DFT results

1. MgZrSb (P4/nmm), (001) surface, 14.7 Å film: WC (remark: doubtful: it includes the strain energy of another functional's geometry) surface energy γ 0.66 J m-2